Computed values

gas-phase dissociation Ru(cod)(CO) → Ru(cod) + CO, cod: 1,5-cyclooctadiene | r2SCAN-D4//ωB97X-D3(BJ) (remark: not checked against measurements) | bond dissociation energy at 0 K: 2.05 eV
the reaction SiCl2I* → SiCl2* + I* on Si-terminated Mo3Si(110) | harmonic transition-state theory on optB88-vdW//rev-vdW-DF2 (remark: the same calculation in rev-vdW-DF2 missed its lab check on barriers) | log10 of the forward rate constant in s⁻¹ (200 °C): 11.5 | log10 of the forward rate constant in s⁻¹ (300 °C): 11.7 | log10 of the forward rate constant in s⁻¹ (400 °C): 11.8 | log10 of the backward rate constant in s⁻¹ (300 °C, per site at unit coverages): 11.8
gas-phase dissociative electron attachment e⁻ + Fe(OH)(Me-amd) → Fe(Me-amd) + OH⁻, Me-amd: N,N'-dimethylacetamidinato | r2SCAN-D4//ωB97X-D3(BJ) (remark: not checked against measurements; a ground state's spin is unsure) | thermochemical threshold energy at 0 K: 3.05 eV
gas-phase ion-pair dissociation e⁻ + AlClI → AlCl⁺ + I⁻ + e⁻ | PBE0-D3(BJ)//ωB97X-D3(BJ) (remark: not checked against measurements) | thermochemical threshold energy at 0 K: 7.92 eV
layered hexagonal ZnO alloyed with Mg (33.3% of the cation sublattice), flat layers imposed, +1% biaxial strain relative to the wurtzite phase's (0001) plane, one Zn32Mg16O48 SQS cell | HSE06 on r2SCAN+rVV10 geometries (remark: not checked against measurements) | highest filled level relative to the wurtzite film's (aligned at the anions): 0.08 eV | lowest empty level relative to the wurtzite film's (aligned at the anions): 0.50 eV
an isolated pair of neutral Li and Se atoms, lowest electronic state found, relative to the separate atoms | scalar-relativistic r2SCAN (remark: not checked against measurements) | interaction energy (1.4 Å apart): 3.507 eV | interaction energy (1.5 Å apart): 1.494 eV | interaction energy (1.6 Å apart): 0.086 eV | interaction energy (1.8 Å apart): -1.678 eV | interaction energy (2 Å apart): -2.645 eV
gas-phase ion-pair formation e⁻ + SiMe3Br → SiMe2Br⁺ + CH3⁻ + e⁻ | ωB97M-V//ωB97X-D3(BJ) (remark: not checked against measurements) | thermochemical threshold energy at 0 K: 10.51 eV
polar Pca2₁ phase of Hf0.5Zr0.5O2 with 12.5 cat.% Ga and compensating vacancies on 3.12% of O sites, (111) film, +2% epitaxial strain, one Hf14Zr14Ga4O62 SQS supercell | r2SCAN+rVV10 (remark: the polar phase is strongly distorted) | effective coordination number of O: 3.1 | mean bond length of O: 2.104 Å